First-principles data

Crystal; Space group; Functional; Calculated absorption onset relative to the band gap [eV]; Direct optical absorption onset E_onset at 10 μm⁻¹ [eV]; α_dir(589 nm) [per μm]; η_max of an ideal 0.5 μm thick solar cell (direct transitions only) [%]
triclinic C16H8BrClF3NO; P-1; r²SCAN+rVV10 shifted to the HSE06 gap; 0.07; 3.19; 0.00; 2.5
rhombohedral CuNa3Cl6; R-3m; r²SCAN+rVV10 shifted to the HSE06 gap; 0.09; 1.76; 51; 28.6
orthorhombic AlHg2RbSe4; I222; r²SCAN+rVV10 shifted to the HSE06 gap; 0.60; 3.28; 0.00; 10.0
monoclinic AuSiAs; C2; r²SCAN shifted to the HSE06 gap; 0.36; 1.35; 25; 19.7
monoclinic PuCs2As2O6; C2/m; r²SCAN+rVV10 shifted to the HSE06 gap; 0.08; 3.13; 0.00; 8.2
Ba3Ta2S8; P2/m; r²SCAN+rVV10 shifted to the HSE06 gap; 0.35; 2.27; 5.5; 21.9
monoclinic ScKGeS4; P21/m; r²SCAN+rVV10 shifted to the HSE06 gap; 0.42; 3.83; 0.00; 3.2
orthorhombic MgSr2P2; Ibam; r²SCAN+rVV10 shifted to the HSE06 gap; 0.06; 2.85; 1.5; 20.7
monoclinic VInF3; C2/m; r²SCAN+U+rVV10 shifted to the HSE06 gap; 0.14; 3.89; 2.1; 19.2
orthorhombic silver oxide (Ag2O); Ibam; r²SCAN shifted to the HSE06 gap; 0.50; 1.84; 12; 18.2
PSe3Cl; P21; r²SCAN+rVV10 shifted to the HSE06 gap; 0.17; 3.01; 0.00; 8.1
orthorhombic TiNa2SiS5; Cmc21; r²SCAN shifted to the HSE06 gap; 0.28; 2.96; 0.00; 12.2
Cs5AgPoO2; P4/mmm; r²SCAN shifted to the HSE06 gap + spin-orbit coupling; 0.37; 2.77; 0.00; 12.4
MgHgCd2S4; I-42m; r²SCAN+rVV10 shifted to the HSE06 gap; 0.03; 3.32; 0.00; 17.2
monoclinic UPdBa2S6; C2/m; r²SCAN+rVV10 shifted to the HSE06 gap; 0.34; 1.85; 20; 23.1
monoclinic VCaRbS4; P21/m; r²SCAN+rVV10 shifted to the HSE06 gap; 0.36; 2.77; 0.00; 8.0